First-principles data

SeCl4SO3 in P-3; r2SCAN+D4; density: 2.49 g/cm³; energy relative to competing phases: 44 meV per atom